First-principles data

With MACE-MPA-0 (machine-learned potential), we obtain for MgZn2P2 (P-3m1) a ΔE$_{f}$ of -0.37 eV/atom.
With PET-OMat-S (machine-learned potential), we obtain for tetragonal TaRu$_{2}$ (I4$_{1}$/amd, no. 141) a ΔE$_{f}$ of -0.24 eV/atom.